DFT results

We ran transition-state theory on PBEsol on a W monomer at a close-packed step on Rh(100) (remark: the same calculation in r2SCAN+rVV10 missed its lab check on barriers; the adatom is metastable, as it's lower once it enters or rearranges the surface; the prefactor is assumed, and may be tenfold off) and found that its rate constant k(25 °C) per path for descent of the step by the exchange mechanism is 6100 s⁻¹, its rate constant k(100 °C) per path for descent of the step by the exchange mechanism is 320000 s⁻¹, its rate constant k(250 °C) per path for descent of the step by the exchange mechanism is 3e+07 s⁻¹ and its rate constant k(400 °C) per path for descent of the step by the exchange mechanism is 3.7e+08 s⁻¹.

We ran transition-state theory on r2SCAN+rVV10 with PBEsol's prefactor on a single Al adatom at an A-type step on Al(111) with 50% W in the edge row, at every other site (remark: this method missed its lab check on barriers; the search for paths was incomplete; the adatom is metastable, as it's lower once it enters or rearranges the surface; probably depends on the cell's size; the slab's magnetism may be an artefact; the added element's arrangement is assumed; only a scale, as the barrier is under 3 kT) and found that its rate constant k(25 °C) per path for descent of the step by the exchange mechanism is 3.3e+12 s⁻¹, its rate constant k(100 °C) per path for descent of the step by the exchange mechanism is 3.3e+12 s⁻¹, its rate constant k(250 °C) per path for descent of the step by the exchange mechanism is 3.3e+12 s⁻¹ and its rate constant k(400 °C) per path for descent of the step by the exchange mechanism is 3.3e+12 s⁻¹.

We ran transition-state theory on RPBE with PBEsol's prefactor on an Ir monomer at a close-packed step on V(110) (remark: the same calculation in r2SCAN+rVV10 missed its lab check on barriers; the prefactor is assumed, and may be tenfold off) and found that its rate constant k(25 °C) per path for descent of the step by the exchange mechanism is 280000 s⁻¹, its rate constant k(100 °C) per path for descent of the step by the exchange mechanism is 6.1e+06 s⁻¹, its rate constant k(250 °C) per path for descent of the step by the exchange mechanism is 2.1e+08 s⁻¹ and its rate constant k(400 °C) per path for descent of the step by the exchange mechanism is 1.5e+09 s⁻¹.

When a lone Zr adatom at a square-microfaceted A step on Pd(111) is calculated with transition-state theory on r2SCAN+rVV10 with PBEsol's prefactor (remark: this method missed its lab check on barriers; the adatom is metastable, as it's lower once it enters or rearranges the surface; the program warned about an electronic state; the slab's magnetism may be an artefact; the prefactor is assumed, and may be tenfold off), the rate constant k(25 °C) per path for descent of the step by the exchange mechanism is 1.1e+08 s⁻¹, the rate constant k(100 °C) per path for descent of the step by the exchange mechanism is 8.8e+08 s⁻¹, the rate constant k(250 °C) per path for descent of the step by the exchange mechanism is 9.1e+09 s⁻¹ and the rate constant k(400 °C) per path for descent of the step by the exchange mechanism is 3.3e+10 s⁻¹.

When a single Ni adatom at a B step (with a triangular microfacet) of Cu(111) is calculated with transition-state theory on RPBE with r2SCAN+rVV10's prefactor (remark: the same calculation in r2SCAN+rVV10 missed its lab check on barriers; the prefactor is assumed, and may be tenfold off; only a scale, as the barrier is under 3 kT), the rate constant k(250 °C) per path for descent of the step by the exchange mechanism is 2.4e+11 s⁻¹ and the rate constant k(400 °C) per path for descent of the step by the exchange mechanism is 3.9e+11 s⁻¹.

When a single Cr atom adsorbed at the B step edge (triangular microfacet) of Ir(111) is calculated with transition-state theory on r2SCAN+rVV10 (remark: this method missed its lab check on barriers; the search for paths was incomplete; a saddle lies slightly off the traced path; the prefactor is assumed, and may be tenfold off), the rate constant k(25 °C) per path for descent of the step by the exchange mechanism is 0.00034 s⁻¹, the rate constant k(100 °C) per path for descent of the step by the exchange mechanism is 0.52 s⁻¹, the rate constant k(250 °C) per path for descent of the step by the exchange mechanism is 2200 s⁻¹ and the rate constant k(400 °C) per path for descent of the step by the exchange mechanism is 230000 s⁻¹.